With ωB97X-D3(BJ), we obtain for the gas-phase NiHCl···BH₃ adduct formed prior to ligand exchange to NiH₂ and BH₂Cl (spin multiplicity 3) a B–Cl distance (bond formed in the reaction) of 3.99 Å and a Mayer bond order (MBO) of the B–Cl bond created during the reaction of 0.05.